{"compound": "initially bare Cu(111), then modified (added S: 9.1 per nm²)", "system": "recoil ejection of S from the surface, kick along the outward normal to the S atom, which has 3 S-Cu bonds to the surface and is outermost, 0.66 nm² cell at 0 K", "method": "r2SCAN", "pre-kick mean S-Cu bond length to the surface [angstrom]": 2.15, "q(S) of the kicked atom (Bader partitioning, before recoil) [e]": -0.66, "mean Bader charge on the bonded Cu neighbors before the kick [e]": 0.38}